DFT results

| Formula | Space group | Method | Result |
|---|---|---|---|
| CaTiMo(PO4)3 | R3c | r²SCAN+U | magnetic moment per atom 0.00 Bohr magnetons per atom |
| Li3Ca2USe6 | C2/m | r²SCAN | calculated energy gap 1.45 eV |
| thallium strontium bromide (Tl4SrBr6) | R-3c | r²SCAN+rVV10 | energy above the ground-state hull 47 meV atom⁻¹; cohesive energy E_c 3.15 eV atom⁻¹; ρ 6.03 g/cm³; formation energy per atom including spin-orbit coupling -1.248 eV atom⁻¹ |
| Na-Cd-Tl compound Na4CdTl3 | P-4m2 | r²SCAN | nearest-neighbour Cd–Tl distance 3.18 Å; nearest-neighbour Na–Tl distance 3.18 Å; minimum Na–Na interatomic distance 3.21 Å |